{"formula": "Hf2CoAl3", "sg": "P63/mmc", "xc": "PBE", "highest spin moment of any atom [Bohr magnetons]": 0.650}
{"formula": "In2V2O3S3", "sg": "#5", "case": "↑↓↑↓ spin stacking of (010) planes", "xc": "HSE06", "highest spin moment of any atom [Bohr magnetons]": 1.413}
{"formula": "CrMnV2O8", "sg": "C2/m", "case": "+0.5% biaxial strain in the (001) plane", "xc": "PBE", "highest spin moment of any atom [Bohr magnetons]": 3.638, "ΔE vs. the undeformed cell [meV per atom]": 0.403, "mean biaxial stress (tension positive) [GPa]": 1.064}
{"formula": "CsNiP3O9", "sg": "#146", "xc": "HSE06", "highest spin moment of any atom [Bohr magnetons]": 1.787}
{"formula": "Ba2NdPaO6", "sg": "Fm-3m", "xc": "PBEsol", "highest spin moment of any atom [Bohr magnetons]": 2.842}
{"formula": "SrMnGa4O8", "sg": "#44", "xc": "r2SCAN", "highest spin moment of any atom [Bohr magnetons]": 4.590}
{"formula": "V2Sn2S7Se", "sg": "P3m1", "case": "+2% uniaxial strain along [11-20]", "xc": "PBE+D3(BJ)", "highest spin moment of any atom [Bohr magnetons]": 1.136, "ΔE vs. the undeformed cell [meV per atom]": 2.007, "uniaxial stress σ (positive in tension) [GPa]": 1.666}
{"formula": "FeSbO4", "sg": "#65", "case": "uniaxially strained by -1.2% along [010]", "xc": "rSCAN", "highest spin moment of any atom [Bohr magnetons]": 4.135}
{"formula": "Zr11VO24", "sg": "Pmm2", "case": "+1% biaxial strain in the (001) plane", "xc": "PBE", "highest spin moment of any atom [Bohr magnetons]": 0.730, "ΔE vs. the undeformed cell [meV per atom]": 3.410, "mean biaxial stress (tension positive) [GPa]": 4.749}
{"formula": "MnCl2", "sg": "Fm-3m", "xc": "HSE06", "remark": "not the ground state", "highest spin moment of any atom [Bohr magnetons]": 4.631}
{"formula": "LuSc2Mn3O9", "sg": "P63cm", "xc": "PBE+U", "highest spin moment of any atom [Bohr magnetons]": 3.820}
{"formula": "Fe3Co3Si2", "sg": "R3m", "xc": "LDA", "highest spin moment of any atom [Bohr magnetons]": 2.859}
{"formula": "NaNiAlF6", "sg": "#150", "xc": "r2SCAN", "highest spin moment of any atom [Bohr magnetons]": 1.790}
{"formula": "YNdO3", "sg": "#156", "case": "at p = 2 GPa", "xc": "PBE", "remark": "doubtful: the run may have ended in a false, metastable or unconverged electronic or spin state", "highest spin moment of any atom [Bohr magnetons]": 2.796}
{"formula": "MnPbSTe", "sg": "#160", "xc": "PBE", "remark": "not the ground state", "highest spin moment of any atom [Bohr magnetons]": 4.770}
{"formula": "CrNbF6", "sg": "I4/mmm", "case": "+3% biaxial strain in the (001) plane", "xc": "PBE", "highest spin moment of any atom [Bohr magnetons]": 3.673, "ΔE vs. the undeformed cell [meV per atom]": 19.11, "mean biaxial stress (tension positive) [GPa]": 5.745}
{"formula": "Rb4KFe3O6", "sg": "#122", "xc": "PBE+U", "highest spin moment of any atom [Bohr magnetons]": 4.110}
{"formula": "orthorhombic InVO4", "xc": "PBE+U", "highest spin moment of any atom [Bohr magnetons]": 0.000}
{"formula": "MnFeGa2F10", "sg": "#12", "case": "(001) in-plane biaxial strain of +3%", "xc": "LDA", "highest spin moment of any atom [Bohr magnetons]": 4.663}
{"formula": "Gd2O2Se", "sg": "#164", "case": "uniaxially strained by -0.75% along [0001]", "xc": "HSE06", "highest spin moment of any atom [Bohr magnetons]": 6.867}
{"formula": "LiNiMnO4", "sg": "Imma", "xc": "PBE+U", "highest spin moment of any atom [Bohr magnetons]": 3.130}
{"formula": "Li3Cr2SbO6", "sg": "#12", "xc": "PBE+U", "highest spin moment of any atom [Bohr magnetons]": 3.710}
{"formula": "RbFeAs3O9", "sg": "P-6c2", "xc": "PBE+U", "highest spin moment of any atom [Bohr magnetons]": 3.760}
{"formula": "ordered MnS0.5Te0.5", "sg": "#187", "case": "applied [11-20]–[0001] shear of +3.6%", "xc": "HSE06", "highest spin moment of any atom [Bohr magnetons]": 4.347}
{"formula": "HgMn2O4", "sg": "Fddd", "xc": "r2SCAN", "highest spin moment of any atom [Bohr magnetons]": 3.730}
{"formula": "NaFe2F6", "sg": "#136", "xc": "r2SCAN", "highest spin moment of any atom [Bohr magnetons]": 4.020}
{"formula": "Y2CoNi11P7", "sg": "#6", "xc": "PBE", "highest spin moment of any atom [Bohr magnetons]": 0.000}
{"formula": "CrGeO4", "sg": "Cmmm", "xc": "PBEsol", "highest spin moment of any atom [Bohr magnetons]": 2.053}
{"formula": "CsMnHfF7", "sg": "Cmcm", "xc": "r2SCAN", "highest spin moment of any atom [Bohr magnetons]": 4.650}
{"formula": "TaV2MoO6", "sg": "#146", "xc": "r2SCAN", "highest spin moment of any atom [Bohr magnetons]": 2.121}
{"formula": "Cs3K3FeO4", "sg": "P63mc", "xc": "r2SCAN", "highest spin moment of any atom [Bohr magnetons]": 3.910}
{"formula": "AgCuCr2Se4", "sg": "#8", "case": "+3% (001) biaxial strain, out-of-plane dimension fixed", "xc": "LDA", "highest spin moment of any atom [Bohr magnetons]": 2.895, "ΔE vs. the undeformed cell [meV per atom]": 21.55, "mean biaxial stress (tension positive) [GPa]": 5.812}